Calculated properties

crystal, symmetry, method, result
LaCu3Zn2, "P6/mmm, hexagonal", r²SCAN, mean Bader basin volume (La) 22.0 Å³; mean Bader basin volume (Cu) 15.9 Å³; mean Bader basin volume (Zn) 14.6 Å³
Lu2Pd2O7, Fd-3m, r²SCAN, mean Bader basin volume (Lu) 11.5 Å³; mean Bader basin volume (Pd) 11.3 Å³; mean Bader basin volume (O) 11.5 Å³
Mg3CuIn, "C2/m, monoclinic", r²SCAN, mean Bader basin volume (Mg) 8.2 Å³; mean Bader basin volume (Cu) 32.5 Å³; mean Bader basin volume (In) 44.1 Å³
KNa4GaO4, Pbca, r²SCAN, mean Bader basin volume (K) 19.6 Å³; mean Bader basin volume (Na) 9.1 Å³; mean Bader basin volume (Ga) 9.1 Å³; mean Bader basin volume (O) 19.9 Å³